- YCuAs2 [P4/nmm], (100) surface, ending in YCuAs2 over YCuAs2: r2SCAN work function 3.96 eV
- (11-20) hexagonal GaRhHf surface [P-62m, hexagonal], terminated by 2 Ga, with 3 Rh beneath: r2SCAN work function 4.37 eV
- Fe11Si [Cmmm], (100) surface, ending in Fe11Si over Fe11Si: r2SCAN work function 4.80 eV
- (111) B2 GaRh surface, terminated by half a layer of Rh, with Ga beneath: r2SCAN work function 4.76 eV